- rhombohedral ordered In0.6Ga0.4P in R3m, no. 160: PBEsol (remark: without LO-TO splitting) highest Γ-point phonon frequency 364 cm^-1